## sodium lutetium germanate in Pnma
r2SCAN0 results
energy of formation: -2.71 eV per atom

## Hf4MoIr3 (116) surface in I4/mmm
r²SCAN results
work function: 4.09 eV

## Y2Co3 in Cmce
r2SCAN+rVV10, for the best-conducting or the mean polarisation results
remark: above a zero of ε1 at 0.50 eV that is too damped to count
energy of the lowest plasmon for the best-conducting or the mean polarisation: 13.48 eV

## chalcopyrite MgSnAs2
an optimally tuned hybrid with spin-orbit coupling results
calculated band gap: 1.34 eV

## Ra3Ru2O9 in R-3c
r²SCAN results
energy of formation: -1.98 eV per atom

## FeP3O9 in Cc
HSE06, on the structure from r2SCAN+U, of the electrons alone, at long wavelengths results
birefringence: 0.019
refractive index: 1.679

## MgZn3Se4 in I-42m
r2SCAN+rVV10 results
lattice thermal conductivity in its best direction at 300 K by the Boltzmann equation in r2SCAN: 13.09 W/(m K)

## zinc molybdate in P2/c
the Bethe-Salpeter equation for an X-ray absorption spectrum (on r2SCAN's bands) results
remark: at one of O's 2 sites
cross-section at the first peak of the O K edge by the Bethe-Salpeter equation: 3.11 Mb

## MgTiN2 (10-1) surface in P2/c
r²SCAN results
surface energy: 1.21 J/m²

## SrAgGe2 in Cmcm
r²SCAN results
net moment: 0.00 μB per atom

## Ga2GeO5 in Pnnm
an optimally tuned hybrid with spin-orbit coupling results
calculated band gap: 5.59 eV

## Mg3Ga2S6 in R3
HSE06 results
calculated least direct gap: 3.21 eV